| compound | space group | case | method | remark | result |
|---|---|---|---|---|---|
| missing Si atom close to the HfO2/Si(001) heterointerface | - | 1.6 Å into the Si from interface 2, the lower (001) face of Si against HfO2, at a site bonded to 4 Si, Fermi level at the VBM of Si, against Si | r2SCAN meta-GGA | one site in one model; the defect moves or rebonds away from this site; includes a wider rearrangement of the stack; not converged with the cell's size; not checked against measurements | formation energy (charge +2) 1.69 eV; formation energy (charge +1) 1.81 eV |
| initially bare Rh(100), after adsorbing 3.5 N per nm² | - | reaction N(g) → N(surface), 1.15 nm² cell | RPBE//r²SCAN+rVV10 | r2SCAN+rVV10 missed its lab check | mean reaction energy (from zero up to this coverage) -5.19 eV |
| amorphous In-Ga oxide (In:Ga = 1:5) | - | Ga atom (neighbours O at 1.90, 1.91, 1.97, 2.00 and 2.03 Å; H at 2.02 Å; nearest metal Ga at 2.81 Å; 1.86 Å from the defect) at an O vacancy holding one H (charge 0; as H on metal; the missing O was bonded to 3 Ga; nearest metals Ga at 1.9 Å, Ga at 1.9 Å, Ga at 2.5 Å, Ga at 3.3 Å and Ga at 3.5 Å) | r2SCAN meta-GGA | a learned potential made the glass; this form is never the stable one in HSE06 | net s spin on the atom (in its PAW sphere) 0.004 electrons; net p spin on the atom (in its PAW sphere) 0.004 electrons; net d spin on the atom (in its PAW sphere) 0.002 electrons |
| ZnInGaO4 | R3m | Gd on Zn's site, ordered model, charge +1, no free-carrier scattering, 1e20 defects/cm³, averaged over directions | HSE06 (partly with r²SCAN force constants) + T-matrix and Boltzmann transport | the same calculation in r2SCAN missed its lab check on dopants that give free carriers; the defect's scattering is probably a little low; the real, disordered material conducts heat much less well | lattice thermal conductivity at 200 K 26.1 W/(m K); lattice thermal conductivity at 400 K 12.8 W/(m K); lattice thermal conductivity at 600 K 8.67 W/(m K) |
| theta-Al2O3 | - | Va_O defect, O site in a shell of 3 Al, mean radius 1.79 Å, charge states 0 and -1 with net moments of 0 μB and 1 μB respectively | HSE06 hybrid DFT | such energies were too low in their lab check | vertical photoionization energy (electron release from charge -1) 1.31 eV; vertical emission energy if radiative (hole capture at charge -1) 5.26 eV |
| amorphous In-Ga-O with In:Ga = 2:1 | - | O atom (bonded to 3 In and 1 Ga; 2.38 Å from the defect) at an O vacancy holding one H (charge +1; as H on metal; the missing O was bonded to 2 In and 1 Ga; nearest metals Ga at 2.0 Å, In at 2.1 Å, In at 2.2 Å, In at 3.4 Å and In at 3.6 Å) | r2SCAN meta-GGA | not checked against measurements; a learned potential made the glass; includes a lasting rearrangement of the glass; without the cell's charged background, about 0.2 eV higher per unit of positive charge; with the core hole its sign may differ | initial-state O 1s binding-energy shift (relative to its element's mean in the defect-free film) 0.48 eV; initial-state O 1s binding-energy shift (relative to the same atom without the defect) 0.48 eV |
| H–Si(100)(2×1) with one Si–H bond per dimer atom | - | band of the skeletal bend at Si bonded to B and three Si (mixed with the torsion of BH2 bonded to B; motion of the slab's own bonds; one mode per cell) at the reacting site after the step Si-H* + B2H6 → Si-B2H5* + H2, 1.2 nm² surface cell | rev-vdW-DF2 | not checked against measurements; the product may have lower forms | infrared intensity (per cell, field normal to the surface) 0.2 km/mol |
| gaseous VI4 | - | name: vanadium tetraiodide | binary-encounter-Bethe (BEB) theory on G0W0 levels//ωB97X-D3(BJ) | not checked against measurements | electron-impact ionization rate coefficient (Maxwellian electrons, kT = 2 eV) 1.4e-15 m³/s; electron-impact ionization rate coefficient (Maxwellian electrons, kT = 3 eV) 1e-14 m³/s; electron-impact ionization rate coefficient (Maxwellian electrons, kT = 5 eV) 5.5e-14 m³/s; electron-impact ionization rate coefficient (Maxwellian electrons, kT = 10 eV) 2.3e-13 m³/s |
| wurtzite AlN | - | Mo_Al defect, charge state -1, 4 unpaired electrons, free-carrier scattering neglected, defect concentration 1 × 10²⁰ cm⁻³ | r²SCAN + T-matrix and Boltzmann transport | this method missed its lab check on dopants that give free carriers; leaves out scattering by the defect's spin or reorientation; rough, as an atom is too loosely held to be harmonic | mean phonon-defect scattering rate from the mass change alone (2 THz) 0.95 ns⁻¹; mean phonon-defect scattering rate from the mass change alone (3 THz) 7.3 ns⁻¹; mean phonon-defect scattering rate from the mass change alone (4 THz) 49 ns⁻¹; mean phonon-defect scattering rate from the mass change alone (6 THz) 190 ns⁻¹; mean phonon-defect scattering rate from the mass change alone (8 THz) 59 ns⁻¹; mean phonon-defect scattering rate from the mass change alone (12 THz) 64 ns⁻¹ |
| the reaction SiH3CH3* → SiH2CH3* + H* on Si-terminated tetragonal WSi2(112) precovered with 18.5 W per nm² | - | 1.24 nm² cell | RPBE//rev-vdW-DF2 | the barrier may be far too high, as the path may not begin at the reactant's lowest pose; the layer is metastable; the barrier may be far too high, as the top wasn't joined to the reactant; no saddle, as the path falls straight to the products | energy of the proposed path's top relative to the gas-phase reactant -1.69 eV |
| thermally activated ALD of PtSi using PtF6/Si2Cl6/H2 cycles on PtSi(011) terminated by silicon (cell edges b < a < c) | - | doses: 10 Pa for 2 s then 100 Pa for 10 s then 100 Pa for 10 s, with 5 s purges | a mean-field microkinetic model on r²SCAN+rVV10//rev-vdW-DF2 (worse than guessing on published processes) | this model missed its lab check; saturation is unsure, as dense layers rebuild the surface; no growth of PtSi; that may be false, as this functional puts deposition too far uphill | net Pt growth per cycle (100 °C) 0.013 atoms/nm²; net Si growth per cycle (100 °C) 0.00 atoms/nm² |
| interstitial O near SiO2 on polar Al0.25Ga0.75N faces | - | 5.1 Å into the Al0.25Ga0.75N from interface 2, the N face, (000-1), of Al0.25Ga0.75N against SiO2, bonded to 2 Al + 2 Ga at charge +2, bonded to 3 Al at charge -2 | HISS | one site in one model; a metastable level in HSE06; not converged with the cell's size; the same calculation in HSE06 missed its lab check | transition level above valence band of Al0.25Ga0.75N (-1/-2) 2.57 eV |
| wet-etch step in which HBr in water breaks the Ga-As bond of the GaAs cluster model Ga(OH)2(H2O)-AsH2 | - | extra explicit H2O: 3, etchant: 1 mol/L, preassociated, pathway: metal binds incoming ligand first | DLPNO-CCSD(T)/CBS//B3LYP-D4 plus ωB97M-V/SMD solvation | this method missed its lab check; includes the metal's uptake of water; the metal may hold too few waters | Gibbs energy of the second intermediate relative to the separated reactants (with the bond whole and a new group other than water on the metal, 25 °C) -5.1 kJ/mol |
| Σ7(321)[-111] symmetric tilt GB of CsCl-type RuAl with Ti replacing Al | - | 3.0 at/nm² of solute | PBEsol + Landauer transport | the same calculation in r2SCAN missed its lab check on pure metals' clean boundaries; the solute hardly binds there; the solute's site lies off the boundary plane; may not be converged | specific resistance added to the clean boundary's 0.36 fΩ m²; specific resistance 1.43 fΩ m²; mean electron reflection probability 66.2 %; Landauer conductance per area 0.4630 ×10¹⁵ S/m² |
| wet-etch cleavage of the Si–P bond of SiF3–PH2 (Si:P cluster model) by OH⁻(aq) | - | 3 additional explicit water molecules, 1 M etchant, associative mechanism | PBE0-D3(BJ)/SMD//B3LYP-D4 | this method missed its lab check | Gibbs energy of the reactant complex relative to the separated reactants (25 °C) 31.6 kJ/mol; Gibbs energy of the first intermediate relative to the separated reactants (adduct, 25 °C) -66.4 kJ/mol; Gibbs energy of the second transition state relative to the separated reactants (Si-P breaks, 25 °C) -11.4 kJ/mol; Gibbs energy of the second intermediate relative to the separated reactants (with the bond broken and a new group on the center, 25 °C) -33.2 kJ/mol; Gibbs energy of the product complex relative to the separated reactants (25 °C) -137.8 kJ/mol |
| Al7BN8 | Cm | Cd on Al's site, an ordered alloy, on the 4b site with 4 N neighbours at a mean 1.90 Å | r2SCAN meta-GGA | this charge state isn't settled | Bader charge of the Cd atom (defect charge +3) 1.03 e; Bader charge of the Cd atom (defect charge +2) 1.02 e; Bader charge of the Cd atom (defect charge 0) 1.00 e; Bader charge of the Cd atom (defect charge -1) 0.94 e |